the reaction cyclo[CH2CH2CH2CHCH]* → cyclo[CH2CH2CHCHCH]* + H* on Al/Ru-terminated RuAl(110) by rev-vdW-DF2 -> TS C···H distance (bond cleavage) 1.48 Å, TS imaginary mode frequency with a frozen slab (absolute value) 726 cm-1, transition-state net Bader charge of the adsorbate -0.39 e, ZPE difference between transition state and initial state -0.13 eV
reaction Cu(P(CH3)3)(Cp)* → Cu(cyclo[CCHCHCHCH])(P(CH3)3)* + H* on Al-terminated θ-CuAl2(001) precovered with 6.6 CH3 per nm², surface cell area 1.83 nm² by rev-vdW-DF2 (remark: the layer rearranges into a higher form than its reference, and a lower one may exist) -> TS C···H distance (bond cleavage) 1.71 Å, TS imaginary mode frequency with a frozen slab (absolute value) 891 cm-1, transition-state net Bader charge of the adsorbate -1.29 e, ZPE difference between transition state and initial state -0.20 eV